compound  space group  method  rms displacement at 298 K (Cs, a) [Å]  rms displacement at 298 K (Cs, b) [Å]  rms displacement at 298 K (Cs, c) [Å]  rms displacement at 298 K (Bi, a) [Å]  rms displacement at 298 K (Bi, b) [Å]  rms displacement at 298 K (Bi, c) [Å]
CsBi2CuS4  #36  r2SCAN+rVV10  0.117  0.122  0.158  0.116  0.131  0.121